DFT results

*CH3CC → *CH2CC + *H on the Hf/N-terminated HfN(100) facet
functional: harmonic transition-state theory on r2SCAN+rVV10//rev-vdW-DF2
remark: the same calculation in rev-vdW-DF2 missed its lab check on barriers
log10 of the forward rate constant in s⁻¹ at 200 °C: 2.7
log10 of the forward rate constant in s⁻¹ at 300 °C: 4.4
log10 of the forward rate constant in s⁻¹ at 400 °C: 5.5
log10 of the reverse reaction rate per site in s⁻¹ at unit coverages and 300 °C: 0.5

bond-breaking step H2O* → OH* + H* on chlorine-precovered molybdenum (321), 7.2 Cl nm⁻², supercell area of 1.11 nm²
functional: harmonic transition-state theory on r2SCAN+rVV10//rev-vdW-DF2
remark: the same calculation in rev-vdW-DF2 missed its lab check on clean surfaces' barriers
log10 of the forward rate constant in s⁻¹ at 200 °C: 10.8
log10 of the forward rate constant in s⁻¹ at 300 °C: 11.1
log10 of the forward rate constant in s⁻¹ at 400 °C: 11.3
log10 of the reverse reaction rate per site in s⁻¹ at unit coverages and 300 °C: -1.6

decomposition of SiH4* to SiH3* + H* over silicon-terminated Mo3Si(110) with preadsorbed fluorine (17.7 atoms/nm²), supercell area of 1.35 nm²
functional: harmonic transition-state theory on RPBE//rev-vdW-DF2
remark: the surface itself rearranges; it may split as it lands; the barrier may be too high, as the path starts above the reactants' lowest state; the layer rearranges into a higher form than its reference, and a lower one may exist
log10 of the forward rate constant in s⁻¹ at 200 °C: -22.0
log10 of the forward rate constant in s⁻¹ at 300 °C: -16.5
log10 of the forward rate constant in s⁻¹ at 400 °C: -12.6

OCFO(a) → CFO(a) + O(a) on the Ir(100) facet
functional: harmonic transition-state theory on RPBE//rev-vdW-DF2
log10 of the forward rate constant in s⁻¹ at 200 °C: 2.5
log10 of the forward rate constant in s⁻¹ at 300 °C: 4.1
log10 of the forward rate constant in s⁻¹ at 400 °C: 5.3
log10 of the reverse reaction rate per site in s⁻¹ at unit coverages and 300 °C: 5.3

the reaction Co(CO)2(NO)* → Co(CO)(NO)* + CO* on Co/Si-terminated CoSi2(110)
functional: harmonic transition-state theory on RPBE//rev-vdW-DF2
remark: the saddle has no imaginary mode on a rigid slab
log10 of the forward rate constant in s⁻¹ at 200 °C: 12.3
log10 of the forward rate constant in s⁻¹ at 300 °C: 12.3
log10 of the forward rate constant in s⁻¹ at 400 °C: 12.3
log10 of the reverse reaction rate per site in s⁻¹ at unit coverages and 300 °C: 7.0

Ru(cyclo-C(CH2CH3)CCHCHCH)* → Ru* + cyclo-C(CH2CH3)CCHCHCH* on Ru(10-15)
functional: harmonic transition-state theory on rev-vdW-DF2
remark: this method missed its lab check on barriers; an adsorbate's ring lies on the surface, and has nearly left its metal; no saddle, and the path may rise further
log10 of the forward rate constant in s⁻¹ at 200 °C: 5.2
log10 of the forward rate constant in s⁻¹ at 300 °C: 6.6
log10 of the forward rate constant in s⁻¹ at 400 °C: 7.6

the reaction RhCl(CO)2* → RhCl(CO)* + CO* on Rh(111) precovered with 11.9 Al per nm², 1.01 nm² cell
functional: harmonic transition-state theory on r2SCAN+rVV10//rev-vdW-DF2
remark: the same calculation in rev-vdW-DF2 missed its lab check on clean surfaces' barriers; a bond is so stretched that an adsorbate may be little more than its pieces; an adsorbed state may be short-lived; it may split as it lands; the search may have missed a lower arrangement of the layer; the slab's lower magnetic state isn't used; may be too fast, as any rise to the separated fragments isn't counted
log10 of the forward rate constant in s⁻¹ at 200 °C: 5.5
log10 of the forward rate constant in s⁻¹ at 300 °C: 6.8
log10 of the forward rate constant in s⁻¹ at 400 °C: 7.7

reaction SiH3Cl* → SiH3* + Cl* on Si-terminated tetragonal MoSi2(112) precovered with 3.6 (Cp) per nm², supercell area of 1.65 nm²
functional: harmonic transition-state theory on optB88-vdW//rev-vdW-DF2
remark: the same calculation in rev-vdW-DF2 missed its lab check on clean surfaces' barriers; the barrier may be too high, as the path starts above the reactants' lowest state; the layer rearranges into a higher form than its reference, and a lower one may exist; the search may have missed a lower arrangement of the layer
log10 of the forward rate constant in s⁻¹ at 200 °C: -2.0
log10 of the forward rate constant in s⁻¹ at 300 °C: 0.4
log10 of the forward rate constant in s⁻¹ at 400 °C: 2.0
base-10 logarithm of the reaction probability per incident gas molecule at 300 °C, if not blocked by the layer: -12.1

WCl6 + H → WCl5 + HCl reaction with all species adsorbed on W(110)
functional: harmonic transition-state theory on optB88-vdW//rev-vdW-DF2
remark: the same calculation in rev-vdW-DF2 missed its lab check on barriers; only an estimate, as no saddle converged; further bonds break past the saddle
log10 k_fwd (s⁻¹ per site, unit coverages) at 200 °C: 7.1
log10 k_fwd (s⁻¹ per site, unit coverages) at 300 °C: 8.1
log10 k_fwd (s⁻¹ per site, unit coverages) at 400 °C: 8.8
log10 of the reverse reaction rate per site in s⁻¹ at unit coverages and 300 °C: -5.0

reaction Al(acac)I* → AlI* + acac* on Al/Cu-terminated η2-CuAl(001) (axes b < c < a), acac: acetylacetonate
functional: harmonic transition-state theory on RPBE//rev-vdW-DF2
log10 of the forward rate constant in s⁻¹ at 200 °C: 2.8
log10 of the forward rate constant in s⁻¹ at 300 °C: 5.0
log10 of the forward rate constant in s⁻¹ at 400 °C: 6.5
log10 of the reverse reaction rate per site in s⁻¹ at unit coverages and 300 °C: 8.0

the reaction WOF4* → WF4* + O* on Si-terminated tetragonal WSi2(112) precovered with 7.2 H per nm², 1.24 nm² cell
functional: harmonic transition-state theory on r2SCAN+rVV10//rev-vdW-DF2
remark: the same calculation in rev-vdW-DF2 missed its lab check on clean surfaces' barriers; DFT didn't follow the whole path; may be too fast, as any rise to the separated fragments isn't counted
log10 of the forward rate constant in s⁻¹ at 200 °C: 0.5
log10 of the forward rate constant in s⁻¹ at 300 °C: 2.4
log10 of the forward rate constant in s⁻¹ at 400 °C: 3.7
base-10 logarithm of the reaction probability per incident gas molecule at 300 °C, if not blocked by the layer: -9.2

I atom transfer from adsorbed AlHI2 to the Al-terminated Ni2Al3(10-11) surface, leaving AlHI*
functional: harmonic transition-state theory on RPBE//rev-vdW-DF2
log10 of the forward rate constant in s⁻¹ at 200 °C: 10.5
log10 of the forward rate constant in s⁻¹ at 300 °C: 10.8
log10 of the forward rate constant in s⁻¹ at 400 °C: 11.0
log10 of the reverse reaction rate per site in s⁻¹ at unit coverages and 300 °C: 7.1
log10 γ at 300 °C, γ = reaction probability per gas-surface collision: 0.0